Q: What does HSEsol give for Hg substituting for In (site 1 of 2) in Pd3InAs (space group P1) (1 in 6)?
A: The density of states within about 0.4 eV of the Fermi level is 0.298 states/eV per atom.

Task: estimate the GGA-PBEsol result for Mn7CrCo4Ge4 (space group P-43m) (remark: doubtful).
Answer: density of states within about 0.4 eV of the Fermi level 0.687 states/eV per atom, spin polarisation near the Fermi level 58.38 %, largest spin moment on one atom 2.648 μB and energy of mixing from Cr2CoGe and Mn2CoGe in the F-43m structure -16.59 meV/atom

Q: What does r2SCAN+D3(BJ) give for Pt5Se9Te (space group P3m1)?
A: The density of states within about 0.4 eV of the Fermi level is 0.241 states/eV per atom.

Q: What does r2SCAN+D3(BJ)+SOC give for a Pd-for-Rh substitution (Pd_Rh) (site 3 of 3) in WMo4Rh5 (space group P4/mmm) (Pd doping level: 20%)?
A: The density of states within about 0.4 eV of the Fermi level is 0.641 states/eV per atom.